Computed values

SnTiAu₂ (P4/mmm, No. 123) / DFT-r2SCAN / reflectance (450 nm) 52 % / reflectance (550 nm) 54 % / reflectance (633 nm) 52 % / reflectance (650 nm) 52 %
Pd₃Mg₂Si₂ (R3m, No. 160) / DFT-r2SCAN / reflectance (450 nm) 21 % / reflectance (550 nm) 65 % / reflectance (633 nm) 72 % / reflectance (650 nm) 72 %
In₅Ag₄Sr₂ (Fmmm, No. 69) / DFT-r2SCAN / reflectance (450 nm) 61 % / reflectance (550 nm) 63 % / reflectance (633 nm) 64 % / reflectance (650 nm) 64 %
HfCu2 (I4/mmm) / DFT-r2SCAN / reflectance (450 nm) 46 % / reflectance (550 nm) 54 % / reflectance (633 nm) 53 % / reflectance (650 nm) 53 %
Ir₅Mo₄V (P4/mmm, No. 123) / DFT-r2SCAN / reflectance (450 nm) 63 % / reflectance (550 nm) 62 % / reflectance (633 nm) 61 % / reflectance (650 nm) 61 %
Y₄CN (Imma, No. 74) / DFT-r2SCAN / reflectance (450 nm) 24 % / reflectance (550 nm) 42 % / reflectance (633 nm) 39 % / reflectance (650 nm) 39 %
Ga₅Rh₂Y (Immm, No. 71) / DFT-r2SCAN / reflectance (450 nm) 54 % / reflectance (550 nm) 54 % / reflectance (633 nm) 55 % / reflectance (650 nm) 56 %
MoWNb₃ (C2/m, No. 12) / DFT-r2SCAN / reflectance (450 nm) 58 % / reflectance (550 nm) 58 % / reflectance (633 nm) 60 % / reflectance (650 nm) 61 %
Fe₄TiP₂ (P4₂/mnm, No. 136) / DFT-r2SCAN / reflectance (450 nm) 52 % / reflectance (550 nm) 53 % / reflectance (633 nm) 55 % / reflectance (650 nm) 55 %
Zr₂Sc (C2/m, No. 12) / DFT-r2SCAN / reflectance (450 nm) 59 % / reflectance (550 nm) 60 % / reflectance (633 nm) 60 % / reflectance (650 nm) 60 %
NbS (Pnma) / DFT-r2SCAN / reflectance (450 nm) 53 % / reflectance (550 nm) 49 % / reflectance (633 nm) 52 % / reflectance (650 nm) 52 %
Ni₂CaAs₂ (I4/mmm, No. 139) / DFT-r2SCAN / reflectance (450 nm) 36 % / reflectance (550 nm) 52 % / reflectance (633 nm) 50 % / reflectance (650 nm) 49 %
Al₂GaRh₅ (Pbam, No. 55) / DFT-r2SCAN / reflectance (450 nm) 60 % / reflectance (550 nm) 59 % / reflectance (633 nm) 58 % / reflectance (650 nm) 59 %
ScYSbTe (R3m, No. 160) / r²SCAN+rVV10 / reflectance (450 nm) 35 % / reflectance (550 nm) 37 % / reflectance (633 nm) 35 % / reflectance (650 nm) 35 %
PdSr₂Ba₂ (P4/mmm, No. 123) / DFT-r2SCAN / reflectance (450 nm) 32 % / reflectance (550 nm) 56 % / reflectance (633 nm) 67 % / reflectance (650 nm) 65 %
BiPd₂Sb (Pbcm, No. 57) / DFT-r2SCAN / reflectance (450 nm) 59 % / reflectance (550 nm) 67 % / reflectance (633 nm) 74 % / reflectance (650 nm) 75 %
purple gold (Al₂Au) / DFT-r2SCAN / reflectance (450 nm) 31 % / reflectance (550 nm) 19 % / reflectance (633 nm) 78 % / reflectance (650 nm) 82 %
U2Co2In (P4/mbm) / DFT-r2SCAN / reflectance (450 nm) 54 % / reflectance (550 nm) 58 % / reflectance (633 nm) 59 % / reflectance (650 nm) 59 %
Sc5MgNi6 (Immm) / DFT-r2SCAN / reflectance (450 nm) 37 % / reflectance (550 nm) 35 % / reflectance (633 nm) 46 % / reflectance (650 nm) 48 %
AlZnB (P3m1, No. 156) / DFT-r2SCAN / reflectance (450 nm) 77 % / reflectance (550 nm) 74 % / reflectance (633 nm) 74 % / reflectance (650 nm) 73 %
Au₂Pd₈Te (C2/m, No. 12) / DFT-r2SCAN / reflectance (450 nm) 58 % / reflectance (550 nm) 63 % / reflectance (633 nm) 64 % / reflectance (650 nm) 65 %
Ta2V3Ga (R-3m) / DFT-r2SCAN / reflectance (450 nm) 53 % / reflectance (550 nm) 60 % / reflectance (633 nm) 59 % / reflectance (650 nm) 59 %
Al₂NiZr (Cmcm, No. 63) / DFT-r2SCAN / reflectance (450 nm) 46 % / reflectance (550 nm) 52 % / reflectance (633 nm) 55 % / reflectance (650 nm) 55 %
Pt₂BaSi₂ (Fddd, No. 70) / DFT-r2SCAN / reflectance (450 nm) 44 % / reflectance (550 nm) 55 % / reflectance (633 nm) 57 % / reflectance (650 nm) 58 %